First-principles data

An O atom (neighbours Zn at 1.96 Å (which has 4 O), Zn at 2.02 Å (4 O), In at 2.09 Å (4 O), Zn at 2.10 Å (4 O); 2.3 Å from the defect) at an O vacancy (charge 0; the missing O was bonded to 2 In and 2 Zn; nearest metals Zn at 2.1 Å, In at 2.3 Å, Zn at 2.3 Å, In at 2.5 Å and Zn at 2.9 Å) in amorphous In-Ga-Zn oxide (In:Ga:Zn = 5:1:6) was studied in LAK with a full core hole on r2SCAN geometries (remark: such values missed their lab check; a learned potential made the glass; it may ionize in a larger cell), where its O K-edge XANES onset shift (same atom, with defect minus without) equals -0.33 eV and its shift in the center of gravity of the O K-edge absorption relative to the same atom without the defect equals 0.00 eV.
Within r2SCAN ΔSCF on r2SCAN+rVV10 geometries, a Cl atom (in Cl3Hf; bonded to Hf) of the adsorbed product of the step O-H* + HfCl4 → O-HfCl3* + HCl on hydroxylated α-Al2O3(1-102), with 4.1 terminal OH and 4.1 bridging OH per nm² (coverage 0.82 per nm²) (remark: not checked against measurements; the product may have lower forms) is found to have a Cl 2p3/2 core-level shift with respect to Hf-bound Cl in gaseous HfCl4 of -2.36 eV, a Cl 2p3/2 binding-energy shift excluding final-state relaxation, relative to Cl bound to Hf in gaseous HfCl4 of -1.49 eV and a screening contribution to the Cl 2p3/2 binding energy shift with respect to Cl bound to Hf in gaseous HfCl4 of -0.87 eV.